Computed values

Task: estimate the LDA result for TiCu$_{2}$BaS$_{4}$ in I222 (at a pressure of 3 GPa).
Answer: calculated band-gap energy 0.47 eV

Task: estimate the r2SCANh result for TlOsBr$_{6}$ in R$\bar{3}$m.
Answer: magnetic moment per atom 0.00 μ_B/atom

Task: estimate the SevenNet-l3i5+D3(BJ) (machine-learned potential) result for BaCa2GaO4F in I4/mcm.
Answer: B$_{0}$ 99 GPa

Task: estimate the LDA (VWN) result for Ag$_{2}$Co in I4/mmm.
Answer: magnetic moment per atom 0.55 μ_B/atom